When WZ AlAs (ε_biax = +3% in the (0001) plane) is calculated with revPBE+D3(BJ), the energy difference ΔE with respect to the unstrained lattice is 20.52 meV/atom and the mean biaxial stress (tension positive) is 4.739 GPa.